First-principles data

At the MACE-MPA-0 (machine-learned potential) level, NbHf2SiC4 [P3m1] shows an elastic constant C44 of 35.70 GPa, a Poisson's ratio (Hill average) of 0.373, a longitudinal speed of sound in a polycrystal of 5.018 km/s, a transverse speed of sound in a polycrystal of 2.256 km/s and an elastic Debye temperature of 311.6 K.

According to MACE-MPA-0 (machine-learned potential), Pd2NiIn4 [R-3m] has an elastic constant C44 of 32.92 GPa, a Poisson's ratio (Hill average) of 0.395, a longitudinal speed of sound in a polycrystal of 3.324 km/s, a transverse speed of sound in a polycrystal of 1.385 km/s and an elastic Debye temperature of 168.9 K.

According to GGA-PBEsol, Rb3LaBr6 [R-3] has an elastic constant C44 of 4.42 GPa, a Poisson's ratio (Hill average) of 0.347, a longitudinal speed of sound in a polycrystal of 2.215 km/s, a transverse speed of sound in a polycrystal of 1.073 km/s and an elastic Debye temperature of 102.6 K.

According to PET-OMat-S (machine-learned potential), MoTaCN [P31m] has an elastic constant C44 of 161.2 GPa, a Poisson's ratio (Hill average) of 0.284, a longitudinal speed of sound in a polycrystal of 6.697 km/s, a transverse speed of sound in a polycrystal of 3.680 km/s and an elastic Debye temperature of 543.1 K.